DFT results

tetragonal CuHg<sub>2</sub>GaS<sub>4</sub> (copper mercury gallium sulfide) (I-4, no. 82), (102) surface plane
functional: HSE06, as a correction to r²SCAN+rVV10
ionisation potential at the HSE06 level: 5.99 eV
EA (HSE06, most stable surface): 4.97 eV

Rb2CdGeSe4 (Fddd)
functional: DFT (r2SCAN)
volume: 33.7 Å³/atom